When the (10-10) surface of AuCuSn2 (space group P-3m1) (3.7 Å film) is calculated with PBE (remark: doubtful: it includes the strain energy of another functional's geometry), the surface energy is 0.57 J/m^2.

When a (110)-oriented surface of rock-salt MgO (14.9 Å slab) is calculated with PET-OMat-S (machine-learned potential), the surface energy is 2.15 J/m^2. Experiment gives MgO (Fm-3m) a mean surface energy of 1.15 J/m² (surface enthalpy, heat of solution).